## P2/c InTaO4(010) on R-3c Al2O3(01-12)
r2SCAN+rVV10 results
work of separation W_sep: 2.40 J m⁻²
minimum distance across the interface d_min: 1.88 Å
interface dipole: -0.723 eV

## cubic BaTaO3 in Pm-3m, cubic
r2SCAN, for its lowest face results
surface energy: 1.25 J m⁻²
work function: 2.24 eV

## orthorhombic AlTaO4(010)/tetragonal FeF2(001) interface
r2SCAN+rVV10 with HSE06 band edges results
barrier height for holes going from AlTaO4 to FeF2: -1.48 eV
barrier height for electrons going from FeF2 to AlTaO4: -0.209 eV

## tetragonal SrO2(001)/rhombohedral Al2O3(01-12) interface
r2SCAN+rVV10 with HSE06 band edges results
barrier height for holes going from SrO2 to Al2O3: 0.326 eV
barrier height for electrons going from Al2O3 to SrO2: -3.17 eV

## cubic TiN(100)/NaCl-type HoN(100)
r2SCAN+rVV10 results
remark: this method failed a lab check: work of separation
work of separation W_sep: 1.04 J m⁻²

## cubic GaAs(110)/hexagonal WS2(0001) interface
r2SCAN+rVV10 with HSE06 band edges results
barrier height for holes going from GaAs to WS2: 0.274 eV
barrier height for electrons going from WS2 to GaAs: 0.0761 eV

## Mg0.75Hg0.25Te/Mg0.875Hg0.125Te interface (substrate: Mg0.75Hg0.25Te(001))
HSE06 + spin-orbit coupling results
barrier height for electrons going from Mg0.75Hg0.25Te to Mg0.875Hg0.125Te: 0.518 eV
barrier height for holes going from Mg0.75Hg0.25Te to Mg0.875Hg0.125Te: 0.141 eV
calculated band gap of Mg0.75Hg0.25Te: 1.84 eV
calculated band gap of Mg0.875Hg0.125Te: 2.50 eV

## Hf3Si2–Si(111) interface
DFT (r2SCAN) results
energy per unit interface area: 1.03 J m⁻²

## tetragonal Co6InGe in P4/mmm, tetragonal
DFT (r2SCAN) results
volume per atom: 12 Å^3/atom

## cubic Rb2Se(111)/rock-salt LiF(100) interface
r2SCAN+rVV10 with HSE06 band edges results
barrier height for holes going from Rb2Se to LiF: 5.61 eV
barrier height for electrons going from LiF to Rb2Se: -3.61 eV

## R-3m KHoS2(10-11) on Ia-3 La2O3(110)
r2SCAN+rVV10 with HSE06 band edges results
remark: 4f levels left out
barrier height for holes going from KHoS2 to La2O3: 1.48 eV
barrier height for electrons going from La2O3 to KHoS2: -0.246 eV

## tetragonal Nb4O5(100)/α-Al(110)
r2SCAN+rVV10 results
work of separation W_sep: 2.94 J m⁻²
minimum distance across the interface d_min: 1.82 Å
contact potential Vc: -0.415 eV